Calculated properties

r²SCAN predicts that an Al<sub>5</sub>LaNi<sub>2</sub>(010) slab (Immm) (10.5 Å slab) has a nearest-neighbor distance averaged over all atoms of 2.470 Å, a z<sub>max</sub> − z<sub>min</sub> of the slab's atomic positions of 9.486 Å and a minimum interatomic distance of 2.260 Å.